Computed values

1. hydrogen-terminated silicon (111) surface (one H per topmost atom) after uptake of 5.2 HF per square nanometer, recoil ejection of SiF3 from the surface, kick along the outward normal to the group SiF3 as a whole, which has 1 Si-Si bond to the surface and whose Si lies 1.13 Å below the highest atom, 1.15 nm² cell at 0 K, one trajectory after a recoil of 6.271 eV: r2SCAN molecular dynamics potential energy change at 14.8 fs 0.37 eV, potential energy change at 28.3 fs 0.94 eV, potential energy change at 43.3 fs 1.52 eV, potential energy change at 61.3 fs 2.04 eV, potential energy change at 82.3 fs 2.49 eV, potential energy change at 109.3 fs 3.12 eV